Q: What does r²SCAN give for monoclinic La2ZnPdO6 in P21/c?
A: The C46 is -4.8 GPa.

Task: estimate the r²SCAN result for monoclinic SrGa2As2 in P2/m.
Answer: C44 28.3 GPa, C55 35.0 GPa, C66 60.9 GPa, C15 1.8 GPa, C25 5.0 GPa and C35 3.7 GPa

Task: estimate the r²SCAN result for MnGa2S4 in C2/c.
Answer: C46 -9.0 GPa

Q: What does r²SCAN give for orthorhombic Yb2Ge in Pnma?
A: The C11 is 41.0 GPa, the C12 is 36.8 GPa, the C13 is 30.7 GPa, the C22 is 75.4 GPa, the C23 is 37.8 GPa and the C33 is 89.3 GPa.

Q: What does r²SCAN give for trigonal ScIr2O6 in P-31m?
A: The C11 is 256 GPa, the C12 is 186 GPa, the C13 is 158 GPa, the C33 is 196 GPa, the C44 is 97.2 GPa and the C15 is -16.3 GPa.

Q: What does r²SCAN+U give for monoclinic Ag3NiPd3O8 in C2/m (remark: elastically unstable)?
A: The C44 is -10.8 GPa, the C55 is 5.4 GPa, the C66 is 55.8 GPa, the C15 is -7.6 GPa, the C25 is -11.5 GPa and the C35 is -16.8 GPa.

Task: estimate the r²SCAN result for hexagonal MgCuP in P-62m.
Answer: C11 189 GPa, C12 62.9 GPa, C13 52.8 GPa, C33 203 GPa and C44 39.4 GPa

Task: estimate the r²SCAN result for orthorhombic Zr4Co3Cu in Pmm2 (remark: elastically unstable).
Answer: C44 61.2 GPa, C55 -26.2 GPa and C66 68.3 GPa

Task: estimate the r²SCAN result for orthorhombic Sr2NiSi3 in Fmmm.
Answer: C44 38.7 GPa, C55 59.5 GPa and C66 38.0 GPa

Task: estimate the r²SCAN result for Sr2Ni2Ge2N in C2/m.
Answer: C44 29.0 GPa, C55 30.1 GPa, C66 35.1 GPa, C15 -11.2 GPa, C25 11.3 GPa and C35 -10.3 GPa

Task: estimate the r²SCAN result for tetragonal V2WIr3 in P4/mmm.
Answer: C11 604 GPa, C12 120 GPa, C13 223 GPa, C33 501 GPa, C44 179 GPa and C66 81.8 GPa

Task: estimate the r²SCAN result for tetragonal La4AuAl3 in P4/mmm.
Answer: C11 73.1 GPa, C12 35.8 GPa, C13 52.9 GPa, C33 59.3 GPa, C44 35.0 GPa and C66 46.3 GPa

Q: What does r²SCAN give for rhombohedral Ni3AuSb8 in R-3?
A: The C11 is 157 GPa, the C12 is 55.2 GPa, the C13 is 66.3 GPa, the C33 is 148 GPa, the C44 is 61.4 GPa and the C14 is 15.1 GPa.

Q: What does r²SCAN+rVV10 give for monoclinic Cu2MnSnTe2Se2 in C2?
A: The C46 is -0.7 GPa.

Q: What does r²SCAN give for Sc2HfAl9 in P4/mmm?
A: The C11 is 202 GPa, the C12 is 48.1 GPa, the C13 is 49.9 GPa, the C33 is 202 GPa, the C44 is 77.5 GPa and the C66 is 76.3 GPa.

Task: estimate the r²SCAN result for rhombohedral YSc2AlS6 in R3.
Answer: C15 8.0 GPa

Q: What does r²SCAN give for triclinic ordered Sr0.5Ca1.5LaSbO6 in P1?
A: The C44 is 72.7 GPa, the C55 is 62.8 GPa, the C66 is 70.6 GPa, the C14 is 1.5 GPa, the C15 is -1.1 GPa and the C16 is 4.4 GPa.

Task: estimate the r²SCAN result for orthorhombic Nb2V2CoNi in Amm2.
Answer: C44 71.2 GPa, C55 77.4 GPa and C66 80.3 GPa

Q: What does r²SCAN give for SrSnSi in C2/m?
A: The C44 is 22.9 GPa, the C55 is 29.9 GPa, the C66 is 27.5 GPa, the C15 is -6.8 GPa, the C25 is -1.1 GPa and the C35 is -9.1 GPa.

Q: What does r²SCAN give for Y2Mn2Ge2C in C2/m?
A: The C44 is 87.7 GPa, the C55 is 68.3 GPa, the C66 is 62.5 GPa, the C15 is 8.8 GPa, the C25 is 8.7 GPa and the C35 is -14.2 GPa.

Q: What does r²SCAN give for monoclinic V4CN in C2/m?
A: The C44 is 138 GPa, the C55 is 141 GPa, the C66 is 139 GPa, the C15 is 49.6 GPa, the C25 is -10.9 GPa and the C35 is -42.2 GPa.

Q: What does r²SCAN give for rhombohedral Ba3Lu4O9 in R3?
A: The C15 is 2.6 GPa.

Task: estimate the r²SCAN result for monoclinic ordered Ba0.5Sr0.5CO3 in C2/c.
Answer: C11 78.9 GPa, C12 55.3 GPa, C13 46.1 GPa, C22 101 GPa, C23 28.7 GPa and C33 120 GPa

Task: estimate the r²SCAN+rVV10 result for monoclinic C6H9GdO9 in P21.
Answer: C44 27.5 GPa, C55 12.4 GPa, C66 27.0 GPa, C15 2.8 GPa, C25 -2.0 GPa and C35 2.2 GPa